When the etch step (*Si)2(*SiH)SiF + H2O2(g) → (*Si)(*SiH)SiF(OH) + *Si(OH) (H2O2 breaking the Si-Si back bond) on Si(100)-(2×1):H with one H on each dimer atom (1.18 nm² cell) is calculated with rev-vdW-DF2//r²SCAN+rVV10 (remark: not checked against measurements), the E_ads of the reactant prior to reaction (more negative = stronger binding) is -0.35 eV and the ΔE_rxn (separated reactants → product) is -4.27 eV.